Crystal, System, Functional, Remark, C_Q (e²qQ/h) of ¹⁷O [MHz], Asymmetry parameter η of the electric field gradient tensor
"InGaZnO4 (amorphous, quench rate = 270 K/ps)", "O atom (bonded to 3 In and 1 Ga; 2.93 Å from the defect) at an O vacancy holding one H (charge -1; as H on metal; the missing O was bonded to 2 In and 1 Ga; nearest metals Zn at 1.7 Å, In at 2.0 Å, In at 2.5 Å, Zn at 3.0 Å and Ga at 3.5 Å)", DFT (r2SCAN), "such values missed their lab check; a learned potential made the glass; it may ionize in a larger cell; metals trap two of the electrons, and in HSE06 such forms are almost never as stable as charge +1", -1.55, 0.76